DFT results

* Ba3PtO4 (barium platinum oxide) (No. 139), +0.5% equibiaxial strain in (001): BEEF-vdW (remark: without LO-TO splitting) highest-frequency Γ mode without LO–TO splitting 569 cm⁻¹
* YScGe2O7 (No. 5), under biaxial strain of -2.4% in the (001) plane, other dimensions fixed: HSE06 hybrid DFT (remark: without LO-TO splitting) highest-frequency Γ mode without LO–TO splitting 969 cm⁻¹